HSE06+rVV10 on r2SCAN+rVV10 geometries gives one Bi atom on a free-standing 1H-MoS2 monolayer with an S tetravacancy, two adjacent sites vacant in both the top and bottom faces (adatom at its adsorption site, supercell with 77 sheet atoms) a highest occupied eigenvalue aligned to the electrostatic vacuum potential on the atom's side of -5.98 eV and a bottom empty electronic level, measured from the vacuum level on the side where the atom sits of -5.23 eV.
r2SCAN+rVV10 predicts that one Pd atom on free-standing single-layer trigonal-prismatic (1H) MoS2 with one top-face S vacancy, at 4% biaxial tensile strain (where the adatom comes to rest from above, 2D periodic sheet model with 80 atoms) has a highest occupied eigenvalue aligned to the electrostatic vacuum potential on the atom's side of -5.74 eV and a bottom empty electronic level, measured from the vacuum level on the side where the atom sits of -4.93 eV.
HSE06+rVV10 on r2SCAN+rVV10 geometries gives isolated Ga atom on defective free-standing ML 1H-MoSe2 (one V_Se, upper Se sublayer) (where the adatom comes to rest from above, 2D periodic sheet model with 80 atoms) a highest occupied eigenvalue aligned to the electrostatic vacuum potential on the atom's side of -5.77 eV and a bottom empty electronic level, measured from the vacuum level on the side where the atom sits of -4.39 eV.
r2SCAN+rVV10 predicts that V/1H-MoSe2 free-standing monolayer with one Se2 double vacancy, both Se atoms of a column removed (one V atom) (adatom at its adsorption site, supercell with 79 sheet atoms) has a highest occupied eigenvalue aligned to the electrostatic vacuum potential on the atom's side of -5.05 eV and a bottom empty electronic level, measured from the vacuum level on the side where the atom sits of -4.20 eV.
HSE06+rVV10 on r2SCAN+rVV10 geometries predicts that Ni adatom on freestanding pristine h-BN monolayer, biaxially stretched by 6% (adatom at its adsorption site, supercell with 72 sheet atoms) has a highest occupied eigenvalue aligned to the electrostatic vacuum potential on the atom's side of -5.27 eV and a bottom empty electronic level, measured from the vacuum level on the side where the atom sits of -2.22 eV.
r2SCAN+rVV10 gives one Ta atom on free-standing monolayer 1H-WSe2 with a vacancy of one W and all its six Se neighbours (where it lands, in a periodic sheet of 74 atoms) a highest occupied eigenvalue aligned to the electrostatic vacuum potential on the atom's side of -5.19 eV and a bottom empty electronic level, measured from the vacuum level on the side where the atom sits of -5.10 eV.
HSE06+rVV10 on r2SCAN+rVV10 geometries gives single In atom on defective monolayer h-BN (free-standing, 4-atom vacancy: one B and its three first neighbours) (adatom at its adsorption site, supercell with 68 sheet atoms) a highest occupied eigenvalue aligned to the electrostatic vacuum potential on the atom's side of -3.51 eV and a bottom empty electronic level, measured from the vacuum level on the side where the atom sits of -2.44 eV.
r2SCAN+rVV10 predicts that single antimony adatom on suspended monolayer MoTe2 (1H polytype) without defects (adatom at its adsorption site, supercell with 63 sheet atoms) has a highest occupied eigenvalue aligned to the electrostatic vacuum potential on the atom's side of -4.59 eV and a bottom empty electronic level, measured from the vacuum level on the side where the atom sits of -4.13 eV.
r2SCAN+rVV10 gives isolated Ir atom on defective free-standing ML 1H-MoTe2 (one V_Te, upper Te sublayer) (where the adatom comes to rest from above, 2D periodic sheet model with 62 atoms) a highest occupied eigenvalue aligned to the electrostatic vacuum potential on the atom's side of -4.85 eV and a bottom empty electronic level, measured from the vacuum level on the side where the atom sits of -4.32 eV.
HSE06+rVV10 on r2SCAN+rVV10 geometries gives single Cs atom on free-standing monolayer 1H-WS2 with a single W vacancy (adatom at its adsorption site, supercell with 80 sheet atoms) a highest occupied eigenvalue aligned to the electrostatic vacuum potential on the atom's side of -4.52 eV and a bottom empty electronic level, measured from the vacuum level on the side where the atom sits of -3.87 eV.
HSE06+rVV10 on r2SCAN+rVV10 geometries predicts that one vanadium atom on an unsupported, defect-free monolayer of 1T-HfS2 (adatom at its adsorption site, supercell with 48 sheet atoms) (remark: the spin state depends on the k-mesh) has a highest occupied eigenvalue aligned to the electrostatic vacuum potential on the atom's side of -4.95 eV and a bottom empty electronic level, measured from the vacuum level on the side where the atom sits of -4.55 eV.
r2SCAN+rVV10 predicts that one Na atom on free-standing monolayer 1H-WS2 with two neighbouring empty S columns (where it lands, in a periodic sheet of 77 atoms) has a highest occupied eigenvalue aligned to the electrostatic vacuum potential on the atom's side of -4.82 eV and a bottom empty electronic level, measured from the vacuum level on the side where the atom sits of -4.35 eV.
r2SCAN+rVV10 predicts that one Rh atom on a free-standing 1H-MoSe2 monolayer with an Se tetravacancy, two adjacent sites vacant in both the top and bottom faces (adatom at its adsorption site, supercell with 77 sheet atoms) has a highest occupied eigenvalue aligned to the electrostatic vacuum potential on the atom's side of -5.30 eV and a bottom empty electronic level, measured from the vacuum level on the side where the atom sits of -4.89 eV.
r2SCAN+rVV10 predicts that one Y atom on a free-standing h-BN sheet, one layer thick, with a 21.8° grain boundary built from 5-7 dislocation cores with B-B bonds (where the adatom comes to rest from above, 2D periodic sheet model with 96 atoms) (remark: the cell has a second, opposite boundary) has a highest occupied eigenvalue aligned to the electrostatic vacuum potential on the atom's side of -3.32 eV and a bottom empty electronic level, measured from the vacuum level on the side where the atom sits of -2.34 eV.
r2SCAN+rVV10 gives one Y atom on free-standing monolayer 1H-WS2 with two neighbouring empty S columns (where it lands, in a periodic sheet of 77 atoms) a highest occupied eigenvalue aligned to the electrostatic vacuum potential on the atom's side of -4.66 eV and a bottom empty electronic level, measured from the vacuum level on the side where the atom sits of -4.25 eV.
r2SCAN+rVV10 gives one Fe atom on free-standing monolayer 1T-PtS2 with one S vacancy in the upper face (where it lands from above, in a periodic sheet of 47 atoms) a highest occupied eigenvalue aligned to the electrostatic vacuum potential on the atom's side of -5.41 eV and a bottom empty electronic level, measured from the vacuum level on the side where the atom sits of -4.79 eV.
r2SCAN+rVV10 gives one Pt atom on a free-standing 1H-MoSe2 monolayer with an Se tetravacancy, two adjacent sites vacant in both the top and bottom faces (adatom at its adsorption site, supercell with 77 sheet atoms) a highest occupied eigenvalue aligned to the electrostatic vacuum potential on the atom's side of -5.36 eV and a bottom empty electronic level, measured from the vacuum level on the side where the atom sits of -4.82 eV.
HSE06+rVV10 on r2SCAN+rVV10 geometries predicts that single yttrium adatom on suspended monolayer MoS2 (1H polytype) without defects (adatom at its adsorption site, supercell with 81 sheet atoms) has a highest occupied eigenvalue aligned to the electrostatic vacuum potential on the atom's side of -4.15 eV and a bottom empty electronic level, measured from the vacuum level on the side where the atom sits of -3.49 eV.
HSE06+rVV10 on r2SCAN+rVV10 geometries gives isolated Co atom on defective free-standing ML 1H-WSe2 (one V_Se, upper Se sublayer) (where the adatom comes to rest from above, 2D periodic sheet model with 80 atoms) a highest occupied eigenvalue aligned to the electrostatic vacuum potential on the atom's side of -5.31 eV and a bottom empty electronic level, measured from the vacuum level on the side where the atom sits of -3.86 eV.
r2SCAN+rVV10 gives one calcium atom on an unsupported, defect-free monolayer of GaSe (adatom at its adsorption site, supercell with 64 sheet atoms) a highest occupied eigenvalue aligned to the electrostatic vacuum potential on the atom's side of -4.39 eV and a bottom empty electronic level, measured from the vacuum level on the side where the atom sits of -2.68 eV.
r2SCAN+rVV10 gives one Hf adatom on free-standing monolayer 1H-MoS2 with a 21.8° pentagon/heptagon tilt grain boundary (S-S bonded) (adatom at its adsorption site, supercell with 120 sheet atoms) (remark: the cell has a second, opposite boundary) a highest occupied eigenvalue aligned to the electrostatic vacuum potential on the atom's side of -5.51 eV and a bottom empty electronic level, measured from the vacuum level on the side where the atom sits of -5.45 eV.
r2SCAN+rVV10 predicts that free-standing monolayer h-BN with a single B vacancy, at 4% biaxial tension (71 atoms per periodic cell of the layer) has a HOMO energy relative to the vacuum level of -6.18 eV and an ε_LUMO relative to E_vac of -4.76 eV.
HSE06+rVV10 on r2SCAN+rVV10 geometries gives one tantalum atom on an unsupported, defect-free monolayer of InSe (adatom at its adsorption site, supercell with 64 sheet atoms) a highest occupied eigenvalue aligned to the electrostatic vacuum potential on the atom's side of -5.63 eV and a bottom empty electronic level, measured from the vacuum level on the side where the atom sits of -4.50 eV.
HSE06+rVV10 on r2SCAN+rVV10 geometries predicts that one Al atom on free-standing single-layer trigonal-prismatic (1H) MoS2 with one top-face S vacancy, at 6% biaxial tensile strain (where the adatom comes to rest from above, 2D periodic sheet model with 80 atoms) has a highest occupied eigenvalue aligned to the electrostatic vacuum potential on the atom's side of -6.00 eV and a bottom empty electronic level, measured from the vacuum level on the side where the atom sits of -5.67 eV.
HSE06+rVV10 on r2SCAN+rVV10 geometries gives one Ru atom on free-standing monolayer h-BN with a single B vacancy whose 3 rim atoms are replaced by O (where it lands, in a periodic sheet of 71 atoms) a highest occupied eigenvalue aligned to the electrostatic vacuum potential on the atom's side of -4.53 eV and a bottom empty electronic level, measured from the vacuum level on the side where the atom sits of -2.41 eV.
r2SCAN+rVV10 gives one Mo atom on free-standing monolayer 1H-MoS2 with Nb in place of one Mo (where it lands, in a periodic sheet of 81 atoms) a highest occupied eigenvalue aligned to the electrostatic vacuum potential on the atom's side of -5.11 eV and a bottom empty electronic level, measured from the vacuum level on the side where the atom sits of -4.01 eV.
r2SCAN+rVV10 gives Cs single atom + 2 V_S (adjacent, both top layer) in free-standing 1H-MoS2 monolayer (where the adatom comes to rest from above, 2D periodic sheet model with 79 atoms) a highest occupied eigenvalue aligned to the electrostatic vacuum potential on the atom's side of -4.45 eV and a bottom empty electronic level, measured from the vacuum level on the side where the atom sits of -4.01 eV.
HSE06+rVV10 on r2SCAN+rVV10 geometries gives single Pt atom on free-standing monolayer 1H-MoTe2 with a single Mo vacancy (adatom at its adsorption site, supercell with 62 sheet atoms) a highest occupied eigenvalue aligned to the electrostatic vacuum potential on the atom's side of -5.07 eV and a bottom empty electronic level, measured from the vacuum level on the side where the atom sits of -4.08 eV.
HSE06+rVV10 on r2SCAN+rVV10 geometries predicts that one Ti atom on free-standing monolayer 1H-MoS2 with three empty S columns about one ring (where it lands, in a periodic sheet of 75 atoms) has a highest occupied eigenvalue aligned to the electrostatic vacuum potential on the atom's side of -5.81 eV and a bottom empty electronic level, measured from the vacuum level on the side where the atom sits of -4.94 eV.
r2SCAN+rVV10 gives one W atom on free-standing pristine monolayer h-BN, at 4% biaxial tension (where it lands, in a periodic sheet of 72 atoms) a highest occupied eigenvalue aligned to the electrostatic vacuum potential on the atom's side of -3.86 eV and a bottom empty electronic level, measured from the vacuum level on the side where the atom sits of -2.07 eV.
HSE06+rVV10 on r2SCAN+rVV10 geometries predicts that free-standing pristine monolayer 1H-WSe2, at 2% biaxial tension has a HOMO energy relative to the vacuum level of -5.65 eV and an ε_LUMO relative to E_vac of -3.86 eV.
HSE06+rVV10 on r2SCAN+rVV10 geometries gives isolated Mo atom on defective free-standing ML 1H-MoSe2 (one V_Se, upper Se sublayer) (where the adatom comes to rest from above, 2D periodic sheet model with 80 atoms) a highest occupied eigenvalue aligned to the electrostatic vacuum potential on the atom's side of -5.49 eV and a bottom empty electronic level, measured from the vacuum level on the side where the atom sits of -4.11 eV.